{"compound": "La4BiTe7", "space_group": "P-4m2, #115", "system": "neutral La-site vacancy (VLa) (next to 9 Te), calculated in a cell of 24 atoms", "method": "r²SCAN", "DOS within ~0.4 eV of EF [states/eV per atom]": 0.369}
{"compound": "Zr3IrRhAuZn3", "space_group": "P3, #143", "system": "Al on the Zn site (AlZn), substitution level 1/9", "method": "HSE06", "DOS within ~0.4 eV of EF [states/eV per atom]": 0.475}
{"compound": "Rh2O3(II)-type Fe2O3", "space_group": "Pbcn", "system": "Mn substituting for Fe, 1 in 16", "method": "PBEsol", "remark": "doubtful: the cell isn't fully relaxed", "DOS within ~0.4 eV of EF [states/eV per atom]": 0.764, "spin polarization P close to the Fermi level [%]": -79.93, "total magnetization of the cell [μB]": 17, "highest spin moment of any atom [μB]": 2.200}
{"compound": "CaMg8", "space_group": "I4/mmm, #139", "system": "Zn on the Mg site (ZnMg) (next to 1 Ca and 11 Mg), substitution level 1/24", "method": "r²SCAN", "DOS within ~0.4 eV of EF [states/eV per atom]": 0.444}
{"compound": "Hf2Nb2S7Te", "space_group": "Cm, #8", "method": "rVV10", "DOS within ~0.4 eV of EF [states/eV per atom]": 0.496}
{"compound": "TiNi6Ge", "space_group": "P4/mmm, #123", "method": "r²SCAN+rVV10", "DOS within ~0.4 eV of EF [states/eV per atom]": 0.588}
{"compound": "Mg2Sc2Ir4B", "space_group": "I4/mmm, #139", "system": "Cd on the Mg site (CdMg), substitution level 1/8", "method": "HSE12", "DOS within ~0.4 eV of EF [states/eV per atom]": 0.165}
{"compound": "Pd4In3", "space_group": "R-3, #148", "system": "Pb on the In site (PbIn), substitution level 1/12", "method": "r²SCAN", "DOS within ~0.4 eV of EF [states/eV per atom]": 0.330}
{"compound": "BaAl2Ge2", "space_group": "I4/mmm, #139", "system": "Ga on the Ge site (GaGe), substitution level 1/10", "method": "AM05", "DOS within ~0.4 eV of EF [states/eV per atom]": 0.289}
{"compound": "HfSi2", "space_group": "C2/c", "system": "Ni substituting for Hf, 1 in 10", "method": "HSE06", "DOS within ~0.4 eV of EF [states/eV per atom]": 0.192}
{"compound": "cubic Laves phase CeNi2", "system": "Mn on the Ni site (MnNi), substitution level 1/16", "method": "r²SCAN", "DOS within ~0.4 eV of EF [states/eV per atom]": 1.822}
{"compound": "Mn3FeC4", "space_group": "Pmm2, #25", "method": "HSE06", "remark": "doubtful: the cell isn't fully relaxed", "DOS within ~0.4 eV of EF [states/eV per atom]": 0.286, "spin polarization P close to the Fermi level [%]": 15.54, "highest spin moment of any atom [μB]": 3.245}